PET-OMat-S (machine-learned potential) predicts that Si3Sb4 (space group P63/m) has a lowest optical phonon at the zone centre (negative if imaginary) of -53.60 cm⁻¹.

DFT-PBE predicts that AsGeNbO6 (space group P312, No. 149) (remark: without LO-TO splitting) has a top optical phonon of 698 cm-1.

PET-OMat-S (machine-learned potential) gives CdHfRb2Te4 (space group P-6m2, No. 187) a volume of 43 Å³/atom.

MACE-MPA-0 (machine-learned potential) predicts that Al3Cu (space group C2/m, No. 12) (+2.4% uniaxial strain along [100]) has a lowest optical phonon at the zone centre (negative if imaginary) of 57.86 cm⁻¹.